At the r²SCAN level, the (10-11) surface of LiCuSi2B12 (space group R3m) shows a surface formation energy of 1.7 J m⁻².
According to r²SCAN, ZnMg2O3 (130) (space group Immm) has a surface formation energy of 1.0 J m⁻².
According to r²SCAN, the (103) surface of TiVCo2SnBi (space group P-4m2) (no spin) (remark: may be polar) has a surface formation energy of 1.8 J m⁻².
According to r²SCAN, B2 rhodium aluminide (110) has a surface formation energy of 2.0 J m⁻².
At the r²SCAN level, the (110) surface of PaHf2O2N3 (space group Cmcm) shows a surface formation energy of 1.1 J m⁻².
At the r²SCAN level, Al3Be2Zn2Li3S10 (010) (space group Pna21) shows a surface formation energy of 0.6 J m⁻².
At the r²SCAN level, AlZn4Cd11PTe15 (001) (space group Cm) shows a surface formation energy of 0.3 J m⁻².
According to r²SCAN, Sn2K2O3 (301) (space group I213) (remark: may be polar) has a surface formation energy of 0.6 J m⁻².